Simulation summary

crystal; space group; theory; result
orthorhombic MoBeGe; Cmcm, no. 63; DFT (r2SCAN); "volumetric mass density 7.84 g cm⁻³; cohesive energy per atom 4.62 eV per atom; DOS at E_F 0.232 per eV per atom"
orthorhombic Ag2ZnCl6; C222, no. 21; r2SCAN+rVV10; magnetic moment 0.00 μB/atom